formula & space group & system & functional & remark & result \\
\hline
homogeneous gas reaction TiBr4 + SiCl2 → Ti(SiBrCl2)Br3 (bond insertion) & - & - & CCSD(T)//ωB97X-D3(BJ) & the same calculation in ωB97M-V missed its lab check on activation energies; part of the path wasn't followed, so the barrier may be higher; its basis overbinds saddles with such heavy atoms, so the barrier is probably too low & H(TS) − ΣH(isolated reactants) at 298 K for the singlet path 25.5 kJ mol⁻¹ \\
Si_Al substitutional defect at the coincidence-site interface of Al3Sc(111) and TiN(111), the latter N-terminated & - & one solute atom per 0.87 nm², matched at 1:4 surface cells, rotated by 0°, TiN strained by -3.4% and -3.4% & RPBE & the same calculation in r2SCAN missed its lab check; an idealized interface, with no sites tried inside the TiN; the conductor would break within itself first & Δ(2γ_int) per solute atom in the Rice-Wang model, solute on the Al3Sc fracture surface (negative = embrittling) -0.36 eV \\
a-InGaZnO4 (6.9 OH/nm²) & - & C atom (in C6H15O3Si; bonded to 2 H, O and C; C-O 1.44 Å, C-C 1.51 Å; one of 2 alike) of the adsorbed product of the step O-H* + Si(OEt)4 → O-Si(OEt)3* + EtOH, coverage 0.86 per nm² & r2SCAN on r2SCAN+rVV10 geometries & one small patch, and a learned potential made the glass; the surface is metastable, as it has a lower form; the product may have lower forms & net Bader charge of the carbon atom in the ground state 0.49 e; net Bader charge of the core-ionized carbon atom, core-hole charge included -0.57 e; adsorbate Bader electron gain in the core-hole state (overstates charge transfer) 0.10; range of initial-state C 1s core-level shifts among like atoms (max − min) 0.10 eV \\
the gas-phase reaction Sn(iPr)4 → Sn(iPr)3 + iPr & - & - & PBE0-D3(BJ) & - & ΔH_diss(298 K) of the bond 241.5 kJ mol⁻¹; reaction entropy at 298 K and 1 bar 207 J/(mol K) \\
Al3Ni & Pnma & 0.2 at.% excess Al & PBEsol + dilute-defect thermodynamics & the same calculation in r2SCAN missed its lab check on diffusion in compounds; a lower path may exist & E_a^eff (V_Ni, a axis, 300 °C), formation + migration 2.62 eV; effective activation energy for diffusion along a via the Al antisite-vacancy pair at 300 °C (formation + migration) 2.95 eV; effective activation energy for diffusion along a via the Ni antisite-vacancy pair at 300 °C (formation + migration) 5.21 eV \\
clean (0001) surface of β-Si3N4 & - & C atom (in C2H5Zn; bonded to 2 H, C and Zn, and to Si of the surface) of reacted ZnEt2 (split into C2H5Zn (on N and Si) and C2H5 (on Si)), coverage 0.67 per nm² & PBEsol ΔSCF on r2SCAN+rVV10 geometries & not checked against measurements; the surface is metastable, as it has a lower form; other products may be lower & core-level C 1s binding-energy shift (relative to C bonded to 2 H, C and Zn in gaseous ZnEt2) 0.65 eV \\
GaP & - & complex of Zn on the Ga site and O on the P site, net spin 0 μB at charge 0 and 1 μB at charge -1 & HSE06 & one charge is never the lowest (negative U); one vibration describes it poorly; such values missed their lab check & mean number of phonons emitted (Huang–Rhys factor) on relaxing in charge state 0 from the charge -1 geometry 34; accepting-mode phonon energy ħΩ for charge state 0, along the 0/-1 configuration coordinate 20 meV; mean number of phonons emitted (Huang–Rhys factor) on relaxing in charge state -1 from the charge 0 geometry 6.8; accepting-mode phonon energy ħΩ for charge state -1, along the 0/-1 configuration coordinate 16 meV; luminescence band width at 0 K for capture of a hole by the defect with charge -1 0.14 eV \\
a-SiO2 (4.1 OH/nm²) & - & C atom (in a molecule with no bond to the surface; bonded to 3 C) of intact adsorbed benzaldehyde, coverage 0.69 per nm² & PBEsol ΔSCF on r2SCAN+rVV10 geometries & not checked against measurements; one small patch, and a learned potential made the glass; the surface is metastable, as it has a lower form; at best metastable, as a reacted form is lower & core-level C 1s binding-energy shift (relative to C bonded to 3 C in gaseous benzaldehyde) -0.10 eV \\